With r2SCAN, we obtain for RaXe₅F₂₂As₂ (Fmmm) a principal EFG component V_zz at the Ra site of -10.4 ×10²¹ V/m², a Ra-site field-gradient asymmetry parameter of 0.55, a principal EFG component V_zz at the As site of 2.81 ×10²¹ V/m², an As-site field-gradient asymmetry parameter of 0.06, an As quadrupolar coupling magnitude of 21.1 MHz and a highest NQR transition frequency for As of 10.6 MHz. With r2SCAN+U+rVV10, we obtain for (NH₄)₂Co(H₂P₂O₇)₂·2H₂O (P1̄) a principal EFG component V_zz at the N site of 0.39 ×10²¹ V/m², a N-site field-gradient asymmetry parameter of 0.88, a N quadrupolar coupling magnitude of 0.191 MHz, a highest NQR transition frequency for N of 0.185 MHz, a principal EFG component V_zz at the Co site of -10.1 ×10²¹ V/m² and a Co-site field-gradient asymmetry parameter of 0.55. Calculations on AlCo₂NaF₈ (P2/m) with r2SCAN+U yield a principal EFG component V_zz at the Na site of 1.62 ×10²¹ V/m², a Na-site field-gradient asymmetry parameter of 0.98, a Na quadrupolar coupling magnitude of 4.06 MHz, a highest NQR transition frequency for Na of 2.33 MHz, a principal EFG component V_zz at the Co site of 8.36 ×10²¹ V/m² and a Co-site field-gradient asymmetry parameter of 0.91. With r2SCAN, we obtain for TaCuBa₂S₆ (P3̄m1) a principal EFG component V_zz at the Ba site of 4.87 ×10²¹ V/m², a Ba-site field-gradient asymmetry parameter of 0.01, a Ba quadrupolar coupling magnitude of 27.8 MHz, a highest NQR transition frequency for Ba of 13.9 MHz, a principal EFG component V_zz at the Cu site of 0.54 ×10²¹ V/m² and a Cu-site field-gradient asymmetry parameter of 0.12. With r2SCAN, we obtain for CuRh₆Nb₅ (Immm) a principal EFG component V_zz at the Cu site of 2.22 ×10²¹ V/m², a Cu-site field-gradient asymmetry parameter of 0.69, a Cu quadrupolar coupling magnitude of 11.8 MHz and a highest NQR transition frequency for Cu of 6.34 MHz. With r2SCAN+U, we obtain for K₂LiMnCO₇P (P2₁/m) a principal EFG component V_zz at the C site of 2.98 ×10²¹ V/m², a C-site field-gradient asymmetry parameter of 0.09, a principal EFG component V_zz at the P site of -1.10 ×10²¹ V/m² and a P-site field-gradient asymmetry parameter of 0.68. Calculations on Mn₂Ge (Pnma) with r2SCAN yield a principal EFG component V_zz at the Ge site of 6.27 ×10²¹ V/m², a Ge-site field-gradient asymmetry parameter of 0.39, a Ge quadrupolar coupling magnitude of 29.7 MHz and a highest NQR transition frequency for Ge of 4.89 MHz. With r2SCAN+rVV10, we obtain for TcTl₂Br₂F₄ (C2/m) a principal EFG component V_zz at the Br site of 28.7 ×10²¹ V/m², a Br-site field-gradient asymmetry parameter of 0.13, a Br quadrupolar coupling magnitude of 214 MHz, a highest NQR transition frequency for Br of 107 MHz, a principal EFG component V_zz at the F site of 10.7 ×10²¹ V/m² and a F-site field-gradient asymmetry parameter of 0.14. With r2SCAN, we obtain for beta-tin tungstate a principal EFG component V_zz at the Sn site of -21.1 ×10²¹ V/m², a Sn-site field-gradient asymmetry parameter of 0.00, a principal EFG component V_zz at the W site of 3.68 ×10²¹ V/m² and a W-site field-gradient asymmetry parameter of 0.00. With r2SCAN+rVV10, we obtain for Ag₂SbS₃ (Imm2) a principal EFG component V_zz at the Ag site of -4.50 ×10²¹ V/m², an Ag-site field-gradient asymmetry parameter of 0.86, a principal EFG component V_zz at the Sb site of 11.3 ×10²¹ V/m², a Sb-site field-gradient asymmetry parameter of 0.97, a Sb quadrupolar coupling magnitude of 148 MHz and a highest NQR transition frequency for Sb of 39.4 MHz. Calculations on LaPd2Zn9 (I41/amd) with r2SCAN yield a principal EFG component V_zz at the La site of -1.33 ×10²¹ V/m², a La-site field-gradient asymmetry parameter of 0.00, a La quadrupolar coupling magnitude of 6.61 MHz, a highest NQR transition frequency for La of 1.42 MHz, a principal EFG component V_zz at the Pd site of 3.59 ×10²¹ V/m² and a Pd-site field-gradient asymmetry parameter of 0.71. Calculations on WFe₂Si (P4/mmm) with r2SCAN yield a principal EFG component V_zz at the Fe site of -3.15 ×10²¹ V/m², a Fe-site field-gradient asymmetry parameter of 0.00, a principal EFG component V_zz at the W site of 19.2 ×10²¹ V/m², a W-site field-gradient asymmetry parameter of 0.00, a principal EFG component V_zz at the Si site of -1.53 ×10²¹ V/m² and a Si-site field-gradient asymmetry parameter of 0.00. Calculations on Na₃CuCO₇P (P2₁/m) with r2SCAN+U yield a principal EFG component V_zz at the P site of -1.40 ×10²¹ V/m² and a P-site field-gradient asymmetry parameter of 0.32. With r2SCAN+rVV10, we obtain for Hg₂Ba₅Sb₄O₂ (C2/m) a principal EFG component V_zz at the O site of 1.70 ×10²¹ V/m², an O-site field-gradient asymmetry parameter of 0.08, an O quadrupolar coupling magnitude of 1.05 MHz and a highest NQR transition frequency for O of 0.315 MHz. With r2SCAN, we obtain for CoZrP (P6₃/mmc) a principal EFG component V_zz at the Zr site of -0.34 ×10²¹ V/m², a Zr-site field-gradient asymmetry parameter of 0.00, a Zr quadrupolar coupling magnitude of 1.46 MHz, a highest NQR transition frequency for Zr of 0.438 MHz, a principal EFG component V_zz at the Co site of 2.62 ×10²¹ V/m² and a Co-site field-gradient asymmetry parameter of 0.00. Calculations on TiCuRbSe₂S (Cmcm) with r2SCAN yield a principal EFG component V_zz at the Se site of -3.96 ×10²¹ V/m², a Se-site field-gradient asymmetry parameter of 0.24, a principal EFG component V_zz at the S site of -3.32 ×10²¹ V/m², a S-site field-gradient asymmetry parameter of 0.16, a S quadrupolar coupling magnitude of 5.57 MHz and a highest NQR transition frequency for S of 2.79 MHz.